Calculated properties

4H-silicon carbide (space group P6<sub>3</sub>mc, no. 186), Sc<sub>Si</sub>–Mg<sub>Si</sub> center, 4H host, -1 charge state, spin-1 center at hexagonal and quasi-cubic Si sites, symmetry close to C1 | DFT-HSE06 (remark: such values missed their lab check; the ground state is unsure; not corrected for spin contamination; values under 150 MHz may be the supercell's) | axial ZFS D<sub>SS</sub> from the spin-spin interaction alone: -1859 MHz | unsigned ZFS E value (electron spin dipolar term only): 88 MHz